| Crystal | System | Theory | Remark | Spin-up RA product [fΩ m²] | RA of the spin-down channel alone [fΩ m²] |
|---|---|---|---|---|---|
| B20 CoSi(001) / 7 atomic planes of Ta-terminated rock-salt TaN(111) / B20 CoSi(001) junction | films in order from the bottom, supercell of 5/12/5 surface cells, strained ≤ 2.7% to match, close-packed rows of each film at 7° then 7° to those of the film below | PBEsol + Landauer transport | the same calculation in r2SCAN missed its lab check on sharp joins of pure metals; an idealized interface; may not be converged; sensitive to the cell, as the crystal has few channels; its magnetic state is unsure | 61.6 | 61.5 |
| Mn at the symmetric tilt GB in hcp Ru with boundary plane (11-23) and tilt axis [1-100] | on Ru sites, solute coverage 3.63 atoms/nm² | r2SCAN + Landauer transport | this method missed its lab check on pure metals' clean boundaries; what a magnetic solute adds depends strongly on the functional; may not be converged | 1.26 | 1.33 |
| pair of C11b MoSi2(110) leads with 15.5 × 10¹⁴ atoms cm⁻² of O between them | layers listed bottom to top, close-packed directions aligned | r2SCAN + Landauer transport | this method missed its lab check on sharp joins of pure metals; an idealized interface; sensitive to the cell, as the crystal has few channels; a lower structure may exist | 133 | 207 |
| manganese at a coherent Σ3 (111)[1-10] twin boundary in face-centered cubic rhodium | on Rh sites, solute coverage 1.33 atoms/nm² | r2SCAN + Landauer transport | this method missed its lab check on pure metals' clean boundaries; what a magnetic solute adds depends strongly on the functional; may not be converged | 0.242 | 0.297 |
| Mn substituting for Ti at the (011) twin boundary in C54 TiSi2 | 0.88 solute atoms per nm², with a the shortest axis and c the longest | r2SCAN + Landauer transport | this method missed its lab check on pure metals' clean boundaries; the solute hardly binds there; the solute's site lies off the boundary plane; what a magnetic solute adds depends strongly on the functional; the functionals differ on the solute's moment; may not be converged | 2.77 | 1.77 |
| Mn at the Σ9 (221)[1-10] symmetric tilt grain boundary in fcc Ir | on Ir sites, solute coverage 2.25 atoms/nm² | LDA + Landauer transport | the same calculation in r2SCAN missed its lab check on pure metals' clean boundaries; what a magnetic solute adds depends strongly on the functional; may not be converged | 1.24 | 1.49 |
| cobalt at a Σ5 coincidence-site-lattice symmetric tilt boundary in fcc Cu, (310) plane and [001] tilt axis | on Cu sites, solute coverage 2.47 atoms/nm² | r2SCAN + Landauer transport | this method missed its lab check on pure metals' clean boundaries; the functionals differ widely on the added resistance; what a magnetic solute adds depends strongly on the functional; may not be converged | 0.298 | 0.337 |
| bcc Mo(110) / about 7 Å of melt-quenched MoO2 / fcc Rh(111) junction | the lowest in energy of 3 small samples, listed from the bottom up, matched at 14:15 surface cells, strained by up to 1.7%, each crystal's close-packed rows turned from the last one's by 11° | LDA + Landauer transport | the same calculation in r2SCAN missed its lab check on sharp joins of pure metals; a learned potential made the glass; its magnetic state is unsure | 10.5 | 11.1 |
| Mo(110)/CoSi(001) contact (bcc Mo, B20 CoSi) | stack given from the bottom upwards, 8:3 matched surface cells, coherency strain up to 2.2%, azimuthal misorientation 10° between successive crystals' close-packed rows | r2SCAN + Landauer transport | this method missed its lab check on sharp joins of pure metals; an idealized interface; sensitive to the cell, as the crystal has few channels | 50.8 | 43.4 |
| Co substituting for Ru at the Σ3 (112)[1-10] symmetric tilt grain boundary in CsCl-type RuAl | 2.29 solute atoms per nm² | PBEsol + Landauer transport | the same calculation in r2SCAN missed its lab check on pure metals' clean boundaries; what a magnetic solute adds depends strongly on the functional; the functionals differ on the solute's moment; may not be converged | 1.75 | 1.37 |
| bcc-Mo(001)/O/bcc-Mo(001) with an interfacial O areal density of 28.5 nm⁻² | layers listed bottom to top, close-packed directions aligned | LDA + Landauer transport | the same calculation in r2SCAN missed its lab check on sharp joins of pure metals; an idealized interface; its magnetic state is unsure; a lower structure may exist | 13.7 | 13.7 |
| Mn substituting for Al at the Σ3 (112)[1-10] symmetric tilt grain boundary in CsCl-type NiAl | 2.49 solute atoms per nm² | PBEsol + Landauer transport | the same calculation in r2SCAN missed its lab check on pure metals' clean boundaries; the functionals differ widely on the added resistance; what a magnetic solute adds depends strongly on the functional; may not be converged | 0.635 | 1.05 |
| C40 VSi2(0001) / 7 atomic planes of N-terminated rock-salt TiN(111) / C40 VSi2(0001) junction | films in order from the bottom, supercell of 3/7/3 surface cells, strained ≤ 0.6% to match, close-packed rows of each film at 18° then 18° to those of the film below | PBEsol + Landauer transport | the same calculation in r2SCAN missed its lab check on sharp joins of pure metals; an idealized interface; its magnetic state is unsure; a lower structure may exist | 10.6 | 10.6 |
| Mo/MoO2/Mo sandwich with bcc (110) leads and ~14 Å of melt-quenched MoO2 | energetically most favorable of 3 small supercell samples, bottom-to-top layer order, in-plane alignment with close-packed rows parallel | PBEsol + Landauer transport | the same calculation in r2SCAN missed its lab check on sharp joins of pure metals; a learned potential made the glass; its magnetic state is unsure | 21.0 | 33.3 |
| Mn substituting for Cu at the (211) twin boundary in θ-CuAl2 | areal solute density 1.36 atoms/nm² | PBEsol + Landauer transport | the same calculation in r2SCAN missed its lab check on pure metals' clean boundaries; may include another fault beside the boundary; what a magnetic solute adds depends strongly on the functional; the functionals differ on the solute's moment; may not be converged | 1.92 | 2.04 |
| B20 CoSi(001)/B20 CoSi(001) interface with 7.8 × 10¹⁴ Cl atoms/cm² | layers listed bottom to top, close-packed directions aligned | PBEsol + Landauer transport | the same calculation in r2SCAN missed its lab check on sharp joins of pure metals; an idealized interface; sensitive to the cell, as the crystal has few channels; its magnetic state is unsure | 137 | 136 |
| Mn substituting for Al at the Σ5 (210)[001] symmetric tilt grain boundary in L12 Al3Sc | 0.89 solute atoms per nm² | LDA + Landauer transport | the same calculation in r2SCAN missed its lab check on pure metals' clean boundaries; what a magnetic solute adds depends strongly on the functional; may not be converged | 4.08 | 3.63 |
| CsCl-type NiAl(110) / about 10 Å of melt-quenched Ti2ON / CsCl-type NiAl(110) junction | energetically most favorable of 3 small supercell samples, bottom-to-top layer order, in-plane alignment with close-packed rows parallel | r2SCAN + Landauer transport | this method missed its lab check on sharp joins of pure metals; a learned potential made the glass | 8.84 | 8.61 |
| (11-27)[1-100] symmetric tilt GB in hcp Ti | - | r2SCAN + Landauer transport | this method missed its lab check; a lower structure may exist; may depend on the cell's size; may not be converged; its magnetic state is unsure | 7.70 | 7.90 |
| the Σ13 (320)[001] symmetric tilt grain boundary in fluorite CoSi2 | - | PBEsol + Landauer transport | the same calculation in r2SCAN missed its lab check on pure metals' clean boundaries; a lower structure may exist; may depend on the cell's size; its magnetic state is unsure | 4.14 | 4.14 |
| Co_Si substitutional defect at the (110) twin boundary of MnP-type NiSi | areal solute density 1.47 atoms/nm² | PBEsol + Landauer transport | the same calculation in r2SCAN missed its lab check on pure metals' clean boundaries; the functionals differ widely on the added resistance; what a magnetic solute adds depends strongly on the functional; may not be converged | 2.53 | 3.14 |
| Σ19 (331)[1-10] symmetric tilt grain boundary in rock-salt TiN | - | PBEsol + Landauer transport | the same calculation in r2SCAN missed its lab check on pure metals' clean boundaries; its magnetic state is unsure | 1.82 | 1.82 |